Computed values

NaCdF4 (P21/c) by DFT (r2SCAN) -> hole effective mass mh* at 7° from [001] 3.2 m_e, hole effective mass along b 5.6 m_e, hole effective mass at 7° from the a* axis 13 m_e